Calculations on the gas-phase dissociation CoCl2(tmeda) → CoCl(tmeda) + Cl (tmeda: tetramethylethylenediamine) with r2SCAN-D4//ωB97X-D3(BJ) (remark: not checked against measurements) yield a bond dissociation energy at 0 K of 4.23 eV. Calculations on the gas-phase dissociation Zr(NMe2)(OH) → Zr(NMe2) + OH with CCSD(T)//ωB97X-D3(BJ) (remark: not checked against measurements; a ground state's spin is unsure) yield a bond dissociation energy at 0 K of 5.40 eV. Calculations on gas-phase MoO(NH2) fragmentation yielding MoO and NH2 with B2GP-PLYP-D3(BJ)//ωB97X-D3(BJ) (remark: not checked against measurements) yield a bond dissociation energy at 0 K of 4.07 eV. With B2GP-PLYP-D3(BJ)//ωB97X-D3(BJ), we obtain for the gas-phase dissociation HfF2(NMe2) → HfF(NMe2) + F (remark: not checked against measurements) a bond dissociation energy at 0 K of 6.74 eV. With r2SCAN-D4//ωB97X-D3(BJ), we obtain for the gas-phase dissociation BCl2(NEtMe) → BCl(NEtMe) + Cl (remark: not checked against measurements) a bond dissociation energy at 0 K of 5.00 eV. Calculations on the gas-phase dissociation SnMe3(vinyl) → SnMe3 + C2H3 with r2SCAN-D4//ωB97X-D3(BJ) (remark: not checked against measurements) yield a bond dissociation energy at 0 K of 3.01 eV. With ωB97M-V//ωB97X-D3(BJ), we obtain for the gas-phase dissociation Ru(EtCp)(CO)2 → Ru(EtCp)(CO) + CO (remark: not checked against measurements; far from the other functionals) a bond dissociation energy at 0 K of 2.11 eV. Calculations on the gas-phase dissociation SnH3(NiPr2) → SnH3 + NiPr2 with r2SCAN-D4//ωB97X-D3(BJ) (remark: not checked against measurements) yield a bond dissociation energy at 0 K of 2.19 eV. With r2SCAN-D4//ωB97X-D3(BJ), we obtain for the gas-phase dissociation SiH3(vinyl) → SiH3 + C2H3 (remark: not checked against measurements) a bond dissociation energy at 0 K of 3.75 eV. With B2GP-PLYP-D3(BJ)//ωB97X-D3(BJ), we obtain for the gas-phase dissociation SnCl3(NCO) → SnCl3 + NCO (remark: not checked against measurements) a bond dissociation energy at 0 K of 3.59 eV. Calculations on the gas-phase dissociation GeMe2(OH)2 → GeMe2(OH) + OH with PBE0-D3(BJ)//ωB97X-D3(BJ) (remark: not checked against measurements) yield a bond dissociation energy at 0 K of 4.44 eV. Calculations on the gas-phase dissociation MoCp2 → MoCp + Cp with ωB97M-V//ωB97X-D3(BJ) (remark: not checked against measurements) yield a bond dissociation energy at 0 K of 5.43 eV. Calculations on the vapor-phase elimination of atomic H from SeHI to give SeI with r2SCAN-D4//ωB97X-D3(BJ) (remark: not checked against measurements) yield a bond dissociation energy at 0 K of 2.85 eV. Calculations on the gas-phase dissociation PH2(OiPr) → PH(OiPr) + H with PBE0-D3(BJ)//ωB97X-D3(BJ) (remark: not checked against measurements) yield a bond dissociation energy at 0 K of 3.12 eV. With PBE0-D3(BJ)//ωB97X-D3(BJ), we obtain for gas-phase Ta(SiH3)F4 fragmentation yielding TaF4 and SiH3 (remark: not checked against measurements) a bond dissociation energy at 0 K of 2.27 eV. With B2GP-PLYP-D3(BJ)//ωB97X-D3(BJ), we obtain for gas-phase HCOOH fragmentation yielding HCO and OH (parent molecule: formic acid) (remark: not checked against measurements) a bond dissociation energy at 0 K of 4.56 eV. Calculations on the gas-phase dissociation Ta(NtBu)Br3 → Ta(NtBu)Br2 + Br with ωB97M-V//ωB97X-D3(BJ) (remark: not checked against measurements) yield a bond dissociation energy at 0 K of 4.13 eV. With B2GP-PLYP-D3(BJ)//ωB97X-D3(BJ), we obtain for the gas-phase dissociation AlEtCl → AlEt + Cl (remark: not checked against measurements) a bond dissociation energy at 0 K of 3.67 eV. With ωB97M-V//ωB97X-D3(BJ), we obtain for the gas-phase dissociation SnF4(py) → SnF3(py) + F (py: pyridine) (remark: not checked against measurements) a bond dissociation energy at 0 K of 4.79 eV. Calculations on the gas-phase dissociation Si(OH)(OtBu)2 → Si(OH)(OtBu) + OtBu with r2SCAN-D4//ωB97X-D3(BJ) (remark: not checked against measurements) yield a bond dissociation energy at 0 K of 3.04 eV. Calculations on gas-phase Rh(CO)(NH3) fragmentation yielding Rh(CO) and NH3 with r2SCAN-D4//ωB97X-D3(BJ) (remark: not checked against measurements) yield a bond dissociation energy at 0 K of 1.42 eV. Calculations on the gas-phase dissociation HfBr(NMe2)2 → Hf(NMe2)2 + Br with r2SCAN-D4//ωB97X-D3(BJ) (remark: not checked against measurements) yield a bond dissociation energy at 0 K of 4.95 eV. With B2GP-PLYP-D3(BJ)//ωB97X-D3(BJ), we obtain for the vapor-phase elimination of atomic F from InF3 to give InF2 (remark: not checked against measurements) a bond dissociation energy at 0 K of 4.30 eV. With B2GP-PLYP-D3(BJ)//ωB97X-D3(BJ), we obtain for the gas-phase dissociation AlMe(Me-amd) → AlMe + Me-amd (Me-amd: N,N'-dimethylacetamidinato) (remark: not checked against measurements) a bond dissociation energy at 0 K of 3.51 eV. Calculations on the gas-phase dissociation SnH(NMe2)2 → SnH(NMe2) + NMe2 with r2SCAN-D4//ωB97X-D3(BJ) (remark: not checked against measurements) yield a bond dissociation energy at 0 K of 1.00 eV. With ωB97M-V//ωB97X-D3(BJ), we obtain for the gas-phase dissociation PF2Br → PF2 + Br (remark: not checked against measurements) a bond dissociation energy at 0 K of 2.95 eV. Calculations on the vapor-phase elimination of atomic C from HNC to give NH (parent molecule: hydrogen isocyanide) with PBE0-D3(BJ)//ωB97X-D3(BJ) (remark: not checked against measurements) yield a bond dissociation energy at 0 K of 8.97 eV. With CCSD(T)//ωB97X-D3(BJ), we obtain for gas-phase Ni(CO)(N2) fragmentation yielding Ni(N2) and CO (remark: not checked against measurements; some of this molecule's thresholds have a large triples correction) a bond dissociation energy at 0 K of 2.24 eV. Calculations on gas-phase Mo(CO)2(PH3) fragmentation yielding Mo(CO)(PH3) and CO with PBE0-D3(BJ)//ωB97X-D3(BJ) (remark: not checked against measurements; a ground state's spin is unsure) yield a bond dissociation energy at 0 K of 2.68 eV. Calculations on the gas-phase dissociation AlH(NEt2) → AlH + NEt2 with PBE0-D3(BJ)//ωB97X-D3(BJ) (remark: not checked against measurements) yield a bond dissociation energy at 0 K of 2.47 eV. With r2SCAN-D4//ωB97X-D3(BJ), we obtain for the gas-phase dissociation GaCl3(OH2) → GaCl3 + H2O (remark: not checked against measurements) a bond dissociation energy at 0 K of 0.82 eV. With ωB97M-V//ωB97X-D3(BJ), we obtain for the gas-phase dissociation RuCp(SiH3)(CO)2 → Ru(SiH3)(CO)2 + Cp (remark: not checked against measurements) a bond dissociation energy at 0 K of 4.60 eV.